Task: estimate the DFT-LDA result for the (1 1 0) surface of cubic intermetallic Rh2NiAl (Fm-3m, cubic) (10.4 Å film) (remark: doubtful: it includes the strain energy of another functional's geometry).
Answer: specific surface energy 2.36 J/m²

Q: What does rVV10 give for an atomically thin sheet of 1T-NbTe2 (4 layers)?
A: The electron work function is 4.78 eV.

Task: estimate the r²SCAN result for orthorhombic intermetallic RuCoCu4Au3 (Imm2, orthorhombic).
Answer: average volume per atom 14.0 Å³ per atom

Task: estimate the LDA (VWN) result for substitutional Pt on the Rh site in tetragonal intermetallic NbRhNi8Al2 (P4/mmm, tetragonal) (1 in 4).
Answer: density of states N(E) averaged over approximately E_F ± 0.4 eV 0.901 states/eV per atom

Q: What does N12 give for orthorhombic intermetallic ZrNi6Pt2 (Immm, orthorhombic) (remark: doubtful: it includes the strain energy of another functional's geometry)?
A: The energy of mixing ΔE_mix (reference states: ZrPt8 and ZrNi8, both in space group I4/mmm) is -37.20 meV atom⁻¹.

Q: What does PET-OMAD-S (machine-learned potential) give for substitutional Re on the Al site in L12 TiAl3 (Pm-3m, cubic) (1 in 24)?
A: The ΔE_sub is -0.15 eV.

Task: estimate the GGA-PBEsol result for monoclinic hafnium cobalt silicide Hf2CoSi2 (C2/m, monoclinic) (remark: without LO-TO splitting).
Answer: highest Γ-point phonon frequency 440 cm^-1

Task: estimate the HSE result for the (100) surface of CuClI (P-1) (16.2 Å film).
Answer: computed energy band gap 0.00 eV

Task: estimate the GGA-PBEsol result for substitutional F on the O site (next to 1 Ga and 2 Ta) in orthorhombic gallium tantalum oxide GaTaO4 (Cmmm, orthorhombic) (1 in 16).
Answer: ΔE_sub 0.30 eV

Task: estimate the GGA-PBEsol result for monoclinic magnesium tin iron fluoride MgSnFeF6 (C2, monoclinic).
Answer: lowest zone-center optical phonon frequency (negative if imaginary) 86.53 cm^-1

Q: What does GFN1-xTB (tight binding) give for substitutional Te on the Se site (site 1 of 3) in orthorhombic TaW3S2Se6 (Pmm2, orthorhombic) (1 in 12)?
A: The density of states N(E) averaged over approximately E_F ± 0.4 eV is 0.326 states/eV per atom.

Q: What does r²SCAN give for the (0 1 0) surface of monoclinic intermetallic Ca2AgCu2 (C2/c, monoclinic) (5.6 Å film)?
A: The average nearest-neighbour interatomic distance is 2.611 Å, the height difference between the highest and lowest nuclei in the film is 3.929 Å and the smallest interatomic separation is 2.379 Å.

Task: estimate the HSEsol result for the (1 0 0) surface of tetragonal strontium cobalt silicide SrCoSi (P4/nmm, tetragonal) (7.7 Å film) (remark: doubtful: it includes the strain energy of another functional's geometry).
Answer: specific surface energy 1.29 J/m²

Q: What does BLYP give for hexagonal magnesium manganese selenide MgMn5Se6 (P-62m, hexagonal)?
A: The max. atomic spin moment m_s is 4.564 μ_B.

Task: estimate the r²SCAN result for the (1 0 0) surface of orthorhombic cesium bismuth fluoride CsBi2F7 (Cmmm, orthorhombic) (3.6 Å film).
Answer: E_vac − E_VBM 7.08 eV

Q: What does DFT-LDA give for an atomically thin sheet of monoclinic Hf5S5Se3Te2 (Cm, monoclinic) (2 layers) (remark: doubtful)?
A: The E_vac − E_VBM is 5.16 eV.

Q: What does r2SCAN+SOC give for hexagonal intermetallic HfCu2 (P6/mmm, hexagonal)?
A: The density of states N(E) averaged over approximately E_F ± 0.2 eV is 0.459 states/eV per atom and the mean Fermi speed is 4.789 10⁵ m/s.

Task: estimate the GGA-PBEsol result for the (1 0 0) surface of tetragonal intermetallic YPtAu2 (I4/mmm, tetragonal) (6.1 Å film).
Answer: specific surface energy 1.60 J/m²

Q: What does HSE give for substitutional Br on the O site (site 2 of 3) in monoclinic tungsten aluminum oxide WAlO4 (C2/m, monoclinic) (1 in 24)?
A: The computed gap between the highest occupied and lowest unoccupied levels is 1.050 eV and the max. atomic spin moment m_s is 0.209 μ_B.

Q: What does GGA-PBEsol give for substitutional Pt on the Rh site in hexagonal intermetallic Hf3Rh2In3 (P-62m, hexagonal) (1 in 6)?
A: The ΔE_sub is -0.39 eV.

Task: estimate the r²SCAN result for the (11-20) surface of SrCuO6I (P312) (10.3 Å film).
Answer: specific surface energy 1.20 J/m²

Task: estimate the HSE result for substitutional Sn on the In site in tetragonal intermetallic PdZnIn4 (P4/mmm, tetragonal) (1 in 16).
Answer: density of states N(E) averaged over approximately E_F ± 0.4 eV 0.294 states/eV per atom

Q: What does HSEsol give for the (1 1 0) surface of tetragonal intermetallic Fe5Co4Ni (P4/m, tetragonal) (8.8 Å film)?
A: The density of states N(E) averaged over approximately E_F ± 0.2 eV is 0.235 states/eV per atom, the spin polarisation near the Fermi level is 7.93 % and the max. atomic spin moment m_s is 3.415 μ_B.

Q: What does GGA-PBEsol give for orthorhombic calcium copper nickel silicide Ca2CuNiSi4 (Imm2, orthorhombic)?
A: The density of states N(E) averaged over approximately E_F ± 0.4 eV is 0.287 states/eV per atom, the arithmetic mean of the Voigt and Reuss shear moduli is 45.70 GPa, the Young's modulus E in the Hill approximation is 115.8 GPa, the max. Γ phonon freq. (computed cell) is 369.5 cm^-1, the energy of mixing ΔE_mix (reference states: CaNiSi2 and CaCuSi2, both in space group P63/mmc) is -10.09 meV atom⁻¹ and the ν_VRH is 0.267.